{"formula": "ionizing electron–Fe(CO)3(NH3) collision in the gas phase that yields the Fe(CO)3 cation, a neutral NH3 fragment and 2 free electrons", "xc": "r²SCAN-D4//ωB97X-D3(BJ)", "remark": "not checked against measurements", "thermodynamic threshold (T = 0 K) [eV]": 9.17}